Computed values

compound & system & method & remark & result \\
\hline
an O vacancy near the interface of amorphous Al2O3 on bixbyite In2O3(001) & 7.3 Å into the bixbyite In2O3 from interface 1, total charge +2, reaction: H in the O vacancy + H on a nearby anion → the vacancy + H2 & HSE & one path at one site in one model; may include a change elsewhere in the stack; not checked against measurements & activation energy of the forward reaction 0.80 eV; reverse activation energy 0.07 eV; total-energy change from initial to final state 0.73 eV \\
regular silicon-silicon bond near the interface of SiO$_{2}$ on Si(001) & 0.2 Å into the amorphous SiO2 from interface 2, total charge 0, reaction: Si-Si + H2O → Si-OH + H-Si & r²SCAN+rVV10 & one path at one site in one model; the bonds that change differ from those named; an end point may not be fully relaxed; not checked against measurements & activation energy of the forward reaction 2.24 eV; reverse activation energy 1.89 eV; total-energy change from initial to final state 0.35 eV \\
a Si dangling bond (backed by two Si and one O) near the interface of Al2O3 on Si(001) & 0.6 Å into the Si from interface 1, the upper (001) face of Si against Al2O3, total charge 0, reaction: Si• + H2 → Si-H + H & r²SCAN+rVV10 & one path at one site in one model; the released atom ends up bonded, not free; may include a change elsewhere in the stack; the same calculation in HSE06 missed its lab check & activation energy of the forward reaction 0.85 eV \\
threefold-coordinated N with a dangling bond (bonded to three Ga) near the Al$_{2}$O$_{3}$/GaN(0001) interface & 1.1 Å into the GaN from interface 2, the N face, (000-1), of GaN against Al2O3, total charge 0, reaction: N-H + H′2 → N-H′ + HH′ & r²SCAN+rVV10 & one path at one site in one model; not checked against measurements & activation energy of the forward reaction 1.84 eV; reverse activation energy 1.84 eV; total-energy change from initial to final state 0.00 eV \\
oxygen vacancy near the a-Al$_{2}$O$_{3}$/a-InGa$_{3}$Zn$_{2}$O$_{8}$ interface & 1.2 Å into the amorphous Al2O3 from interface 1, total charge 0, reaction: the O vacancy + H2 → 2 H on its cations & r²SCAN & one path at one site in one model; not checked against measurements & activation energy of the forward reaction 0.54 eV \\
Si dangling bond bonded to two Si atoms and one Ge atom near the interface of a HfO$_{2}$/SiO$_{2}$ gate stack on strained Si$_{0.5}$Ge$_{0.5}$(001), Si$_{0.5}$Ge$_{0.5}$ at the in-plane lattice constant of Si & 0.6 Å into the Si0.5Ge0.5 from interface 4, the lower (001) face of Si0.5Ge0.5 against SiO2, total charge 0, reaction: Si• + H2 → Si-H + H & RPBE & one path at one site in one model; the released atom ends up bonded, not free; the same calculation in HSE06 missed its lab check & activation energy of the forward reaction 1.07 eV \\
trivalent carbon defect bonded to three silicon atoms near the interface of SiO$_{2}$ on the polar faces of 4H-SiC & 0.8 Å into the 4H-SiC from interface 2, the C face, (000-1), of 4H-SiC against SiO2, total charge 0, reaction: C-H + H′2 → C-H′ + HH′ & HISS & one path at one site in one model; the same calculation in HSE06 missed its lab check & activation energy of the forward reaction 3.53 eV; reverse activation energy 3.53 eV; total-energy change from initial to final state 0.00 eV \\
regular Ge-Ge bond near the nitrogen-incorporated GeO$_{2}$/Ge(001) interface & 1.1 Å into the Ge from interface 2, total charge 0, reaction: Ge-Ge + H2 → Ge-H + H-Ge & r²SCAN & one path at one site in one model; not checked against measurements & activation energy of the forward reaction 2.56 eV; reverse activation energy 1.75 eV; total-energy change from initial to final state 0.81 eV \\
threefold-coordinated Ge with a dangling bond, bonded to two Ge and one Si, near the interface of SiO$_{2}$ on strain-relaxed Si$_{0.25}$Ge$_{0.75}$(001) & 0.5 Å into the Si0.25Ge0.75 from interface 2, total charge 0, reaction: Ge• + H2 → Ge-H + H & HSE & one path at one site in one model; the released atom ends up bonded, not free; the reactants have a lower arrangement; this method missed its lab check & activation energy of the forward reaction 0.35 eV; total-energy change from initial to final state -0.67 eV \\
oxygen vacancy near the a-Al$_{2}$O$_{3}$/a-InGaZn$_{4}$O$_{7}$ interface & 6.4 Å into the amorphous InGaZn4O7 from interface 1, total charge 0, reaction: the O vacancy + H2 → 2 H on its cations & HSE & one path at one site in one model; not checked against measurements & activation energy of the forward reaction 1.03 eV; reverse activation energy 1.25 eV; total-energy change from initial to final state -0.22 eV \\
near-interface regular oxygen atom, a-SiO$_{2}$ on a-InGaZnO$_{4}$, model no. 2 & 2.9 Å into the amorphous SiO2 from interface 1, total charge +1, reaction: O-H → H on another O, sought towards the channel's middle & r²SCAN & one path at one site in one model; may include a change elsewhere in the stack; more than one step, with one saddle converged; not checked against measurements & activation energy of the forward reaction 0.50 eV; reverse activation energy 2.72 eV \\
normal Al-O bond near the interface of a-Al$_{2}$O$_{3}$ on a-SiO$_{2}$ & 0.6 Å into the amorphous Al2O3 from interface 1, total charge 0, reaction: Al-O + H2O → Al-OH + H-O & r²SCAN+rVV10 & one path at one site in one model; the bonds that change differ from those named; an end point may not be fully relaxed; more than one step, with one saddle converged; not checked against measurements & activation energy of the forward reaction 1.17 eV \\